r²SCAN gives an N dangling bond (backed by two Ga and one Al) with added H near the interface of SiO2 on the polar faces of Al0.25Ga0.75N (1.1 Å into the Al0.25Ga0.75N from interface 2, the N face, (000-1), of Al0.25Ga0.75N against SiO2) (remark: one site in one model; shallow levels aren't counted; a lower structure may be missing) a charge state with the lowest formation energy at every Fermi level in the Al0.25Ga0.75N gap of 0.00 e.